4H-carborundum (space group P6_3mc), Ru in an interstitial position, 4H polytype, charge +1, spin 1/2, about Cs symmetry, nucleus: Si with 4 C at 1.86 to 1.93 Å and 1 Ru at 2.63 Å, 2.63 Å from the atom with the most spin / r²SCAN on HSE06 geometries / net spin on the atom (in its Voronoi cell): 0.008 electrons
hafnium zirconate (space group Pc), defect pair of a substitutional Ta impurity at the Hf site and a substitutional C impurity at the O site, polar orthorhombic phase, Hf and Zr in alternate (001) planes, charge 0, spin 1/2, on the O site with 2 Hf and 1 Zr at a mean 2.11 Å, about C1 symmetry, nucleus: Hf with 6 O at 2.05 to 2.25 Å and 1 C at 2.23 Å, 2.23 Å from the atom with the most spin / HSE (remark: this charge is never the stable one) / net spin on the atom (in its Voronoi cell): 0.004 electrons / net d spin on the atom (in its PAW sphere): 0.001 electrons
monoclinic hafnium(IV) oxide, defect pair of the O vacancy and a substitutional Ba impurity at the Hf site, charge -3, spin 1/2, on the O site with 3 Hf at a mean 2.08 Å, about C1 symmetry, nucleus: Hf with 7 O at 2.05 to 2.24 Å, 3.49 Å from the atom with the most spin / PBEsol on HSE06 geometries / net spin on the atom (in its Voronoi cell): 0.005 electrons
HfSiO4 (space group I41/amd), Si on Hf's site next to Y on Hf's site, charge -2, spin 1/2, about C1 symmetry, nucleus: Hf with 8 O at 2.03 to 2.31 Å, 3.45 Å from the atom with the most spin / PBEsol on HSE06 geometries / net spin on the atom (in its Voronoi cell): 0.002 electrons
diamond (carbon), defect pair of a native C interstitial and a substitutional Si atom, charge +1, spin 1/2, about Cs symmetry, nucleus: C with 3 C at 1.30 to 1.40 Å, part of the defect, 1.3 Å from the atom with the most spin / r²SCAN on HSE06 geometries / net spin on the atom (in its Voronoi cell): 0.002 electrons
gallium monoarsenide, defect pair of a substitutional Te impurity at the As site and a substitutional O impurity at the As site, charge +1, spin 1/2, about C1 symmetry, nucleus: Ga with 4 As at 2.45 Å, 4.05 Å from the atom with the most spin, the lower in isotropic coupling's size of 2 such / HSE (remark: this charge is never the stable one) / net spin on the atom (in its Voronoi cell): 0.024 electrons / net s spin on the atom (in its PAW sphere): 0.008 electrons / net p spin on the atom (in its PAW sphere): 0.011 electrons / net d spin on the atom (in its PAW sphere): 0.003 electrons
zinc-blende GaP (space group F-43m), Pt on Ga's site, charge -2, spin 1/2, about Cs symmetry, nucleus: Ga with 4 P at 2.32 to 2.38 Å, 3.72 Å from the atom with the most spin, mean of 3 alike / r²SCAN on HSE06 geometries / net spin on the atom (in its Voronoi cell): 0.024 electrons
β-trisilicon tetranitride, substitutional Tc impurity at the Si site, charge 0, spin 1/2, about Cs symmetry, nucleus: Si with 4 N at 1.70 to 1.74 Å, 3.01 Å from the atom with the most spin, mean of 2 alike / DD-PBE0 on HSE06 geometries / net spin on the atom (in its Voronoi cell): 0.005 electrons
bixbyite yttrium sesquioxide, defect pair of a substitutional F impurity at the O site and a substitutional F impurity at the O site, charge +1, spin 1/2, about C1 symmetry, nucleus: Y with 4 O at 2.19 to 2.30 Å and 2 F at 2.32 to 2.42 Å, with the most spin / PBEsol on HSE06 geometries (remark: this charge is never the stable one) / net spin on the atom (in its Voronoi cell): 0.133 electrons
elemental silicon, defect pair of Mn in an interstitial position and a substitutional Au atom, charge +1, spin 3/2, about C3v symmetry, nucleus: Si with 4 Si at 2.34 to 2.35 Å, 4.84 Å from the atom with the most spin, mean of 3 alike / r²SCAN on HSE06 geometries (remark: may be spin-contaminated; sensitive to the k-mesh) / net spin on the atom (in its Voronoi cell): 0.017 electrons
tetragonal strontium titanium trioxide, substitutional Ir impurity at the Ti site, charge +1, spin 1, about C1 symmetry, nucleus: Sr with 12 O at 2.64 to 2.87 Å, 3.4 Å from the atom with the most spin / r²SCAN on HSE06 geometries (remark: some of the distortion may be the host's own) / net spin on the atom (in its Voronoi cell): 0.002 electrons
zinc-blende SiGe (space group F-43m), Mn on Si's site, an ordered alloy, charge -1, spin 2, about Cs symmetry, nucleus: Si with 4 Ge at 2.37 to 2.41 Å, 3.95 Å from the atom with the most spin, mean of 3 alike / r²SCAN on HSE06 geometries (remark: may be spin-contaminated) / net spin on the atom (in its Voronoi cell): 0.015 electrons
indium monophosphide, substitutional Mn impurity at the In site, charge -1, spin 5/2, about Td symmetry, nucleus: P with 4 In at 2.55 to 2.57 Å, 6.43 Å from the atom with the most spin, mean of 12 alike / r²SCAN on HSE06 geometries / net spin on the atom (in its Voronoi cell): 0.007 electrons
aluminium nitride, substitutional Pt impurity at the Al site, charge +1, spin 1, about C3v symmetry, nucleus: Pt with 4 N at 2.03 to 2.05 Å, part of the defect and with the most spin / r²SCAN on HSE06 geometries / net spin on the atom (in its Voronoi cell): 0.883 electrons
monoclinic zirconium(IV) oxide, defect pair of a substitutional Y impurity at the Zr site and a substitutional La impurity at the Zr site, charge -1, spin 1/2, about C1 symmetry, nucleus: La with 7 O at 2.26 to 2.45 Å, part of the defect, 2.31 Å from the atom with the most spin / DD-PBE0 on HSE06 geometries (remark: this charge is never the stable one) / net spin on the atom (in its Voronoi cell): 0.032 electrons
sapphire (aluminum(III) oxide), defect pair of Cu in an interstitial position and a substitutional N impurity at the O site, charge +2, spin 1, about C1 symmetry, nucleus: Cu with 5 O at 1.93 to 2.01 Å, 1 N at 1.94 Å and 2 Al at 2.26 to 2.28 Å, part of the defect and with the most spin / DD-PBE0 on HSE06 geometries / net spin on the atom (in its Voronoi cell): 0.928 electrons
gallium mononitride, defect pair of a substitutional Sc impurity at the Ga site and a substitutional Cd impurity at the Ga site, charge 0, spin 1/2, about Cs symmetry, nucleus: Cd with 4 N at 2.14 to 2.28 Å, part of the defect, 2.28 Å from the atom with the most spin / DD-PBE0 on HSE06 geometries / net spin on the atom (in its Voronoi cell): 0.041 electrons